Formula  System  Theory  Shortest bond length of Ce at its most favourable position at the domain wall [Å]  AIM charge of Ce (Bader partitioning) at its optimal site at the domain wall [e]  Shortest cerium bond in the energetically preferred domain [Å]  net Bader charge of Ce in the lower-energy domain [e]
Ce_Hf at the 180° domain wall on (100) in polar orthorhombic HfO$_{2}$ (space group Pca2_1)  with the tetragonal pattern reversed and the polar layers in register, charge 0, defect at (0, 0, 0) of the non-polar parent's cell, one defect per 51 Å² of wall  r²SCAN+rVV10  2.11  2.40  2.11  2.41